Simulation summary

## Pd15CuIn4 (space group P4/mmm), neutral Pd vacancy (site 6 of 6), 40-atom cell, from the pure elements
r²SCAN results
energy of formation: 1.07 eV

## Nb3C2 (space group P4/mbm)
DFT-LDA results
average DOS within approximately ±0.4 eV of the Fermi level: 0.440 states/eV per atom

## Ta₂Nb₄As₃P₃ (space group C2, No. 5), Si atom occupying a P lattice site (Si_P) (next to 3 Nb and 3 Ta), sublattice concentration 1/9
HSE results
remark: doubtful: it includes the strain energy of another functional's geometry
energy of substitution: 1.58 eV

## Y₂Fe₂CSn₂ (space group C2/m, No. 12), (010) surface plane, 4.1 Å thick film
GGA-PBEsol results
mean nearest-neighbour (NN) spacing: 2.141 Å
film thickness (nucleus to nucleus): 3.075 Å
closest atom–atom distance: 1.740 Å

## IrSn (space group P-3m1), Cd substituting for Ir, 1 in 18
HSE results
average DOS within approximately ±0.4 eV of the Fermi level: 0.284 states/eV per atom

## Mn₄AlC₂As (space group P6̄m2, No. 187), (112̄0) surface plane, 5.8 Å thick film
HISS results
remark: doubtful: it includes the strain energy of another functional's geometry
surface formation energy: 1.29 J m-2

## Sb₄Te₃ (space group R3̄m, No. 166), Pd atom occupying a Sb lattice site (Pd_Sb) (6-fold site), sublattice concentration 1/16
GGA-PBEsol results
energy of substitution: -0.08 eV

## ordered NaBr₀.₂I₀.₈ (space group I4/mmm, No. 139), (100) surface plane, 9.0 Å thick film
PET-MAD-S 1.6 (machine-learned potential) results
surface formation energy: 0.24 J m-2

## MgZrSn, (001)-cut slab, ~8 Å thick, indexed on the ordered crystal's axes, outermost Sn replaced by Pb
HISS results
theoretical Eg: 0.00 eV

## MgPtIn (space group F4̄3m, No. 216), (110) surface plane, 6.7 Å thick film
mBEEF results
remark: doubtful
average DOS within approximately ±0.2 eV of the Fermi level: 0.464 states/eV per atom

## Mg₄CuZn (space group I422, No. 97), (100) surface plane, 6.5 Å thick film
HSE12s results
workfunction: 3.39 eV

## SrGa₂Si₂ (space group P3̄m1, No. 164), (112̄0) surface plane, 4.2 Å thick film
GGA-PBEsol results
surface formation energy: 0.77 J m-2